{"formula": "FePS", "sg": "P2_1/c", "case": "temperature: 300", "xc": "Boltzmann equation in r²SCAN", "r²SCAN-calculated mean κph at 300 K [W/m-K]": 32.3, "lattice contribution to the thermal conductivity along the least conducting axis at 300 K, calculated by solving the BTE with the r²SCAN functional [W/m-K]": 29.46, "ratio of largest to smallest principal lattice thermal conductivity at 300 K from the phonon Boltzmann equation at the r²SCAN level": 1.24, "average frequency-normalised phonon linewidth at 300 K (Boltzmann transport, r2SCAN) [%]": 0.2, "off-diagonal fraction κOD/κL at 300 K (BTE, r2SCAN) [%]": 1}
{"formula": "K3V5O14", "sg": "P31m", "case": "gap: G0W0", "xc": "the Bethe-Salpeter equation (on r²SCAN's bands)", "S1 exciton binding energy (BSE) [eV]": 1.170, "energy separation from S1 to the first bright excitonic state [meV]": 200, "energy of the first non-dark singlet exciton relative to the lowest singlet [meV]": 200, "total oscillator strength of the lowest bright exciton [per nm³]": 0.41, "f_osc (first bright exciton, optimal polarization) [per nm³]": 0.6, "ΔEST [meV]": 137.4}
{"formula": "La3Lu", "sg": "I4/mmm", "xc": "r2SCAN", "mass density [g/cm^3]": 7.01, "cohesive energy per atom [eV atom⁻¹]": 3.99, "electronic DOS g(EF) [per eV per atom]": 1.41}
{"formula": "CdSb", "sg": "Pbca", "xc": "HSE06", "computed Eg (direct) [eV]": 0.81}
{"formula": "Pb3Sb", "sg": "Cmcm", "xc": "r2SCAN", "net magnetization [μB per atom]": 0.00}
{"formula": "ZnCl2", "sg": "I-42d", "xc": "r²SCAN+D4", "computed Eg (direct) [eV]": 4.69}
{"formula": "KAlF4", "sg": "Cm", "xc": "r2SCAN", "E_form [eV atom⁻¹]": -3.63}
{"formula": "K2HfF6", "sg": "P-3", "xc": "r2SCAN", "electronic contribution to the dielectric constant": 2.12}
{"formula": "BaIr2In6Ga3", "sg": "P6/mmm", "xc": "PBEsol", "bulk resistivity at room temperature [uOhm cm]": 27.1}
{"formula": "ThGaBi", "sg": "Cmcm", "xc": "r²SCAN+rVV10", "mass density [g/cm^3]": 10.45, "cohesive energy per atom [eV atom⁻¹]": 4.39, "electronic DOS g(EF) [per eV per atom]": 0.489}
{"formula": "BeGeF4", "sg": "P2_1", "xc": "r²SCAN, of the electrons alone, at long wavelengths", "RI": 1.537, "birefringence": 0.073}
{"formula": "MgHSCl", "sg": "Pmn2_1", "xc": "time-dependent LDA", "TDDFT principal electron energy-loss peak position [eV]": 19.3}
{"formula": "Cd3In2Te6", "sg": "Cm", "measured": "Cd3In2Te6 (phase not stated): optical gap = 1.16 eV (optical studies)", "xc": "r²SCAN+rVV10", "computed bandgap energy [eV]": 0.61}
{"formula": "Ti2AuIn", "sg": "I4/mmm", "case": "ISPIN = 1", "xc": "r2SCAN", "mass density [g/cm^3]": 9.56, "cohesive energy per atom [eV atom⁻¹]": 4.13, "electronic DOS g(EF) [per eV per atom]": 1.151}
{"formula": "Pd5GaAs", "sg": "P4/mmm", "xc": "r²SCAN, from the optical spectrum", "intraband plasma frequency [eV]": 3.09}
{"formula": "ZnCN2", "sg": "R3m", "xc": "HSE06, of the electrons alone, at long wavelengths", "birefringence": 0.429, "RI": 1.817}
{"formula": "AcIn", "sg": "Pm-3m", "xc": "phonons alone in PBEsol, at 300 K", "electron MFP at 300 K [nm]": 6.0}
{"formula": "Sr2CuSbI2", "sg": "R3m", "xc": "HSE06", "computed bandgap energy [eV]": 1.46}
{"formula": "AgSbCl6", "sg": "R-3", "xc": "HSE06", "computed Eg (direct) [eV]": 2.21}
{"formula": "Na3AlAs2", "sg": "Ibam", "xc": "r²SCAN+rVV10", "computed Eg (direct) [eV]": 1.65}
{"formula": "SrAcPt2P2", "sg": "P2_1", "xc": "r2SCAN", "E_form [eV atom⁻¹]": -1.32}
{"formula": "Rb2AuAs", "sg": "Cmcm", "xc": "r²SCAN+rVV10", "static εr": 10.6}
{"formula": "Cu9P", "sg": "Cmmm", "xc": "r2SCAN", "net magnetization [μB per atom]": 0.00}
{"formula": "PdTe3Se2", "sg": "P-3m1", "case": "wavelength: 633, thickness: 10", "xc": "r²SCAN, from the optical spectrum", "intraband plasma frequency [eV]": 2.26}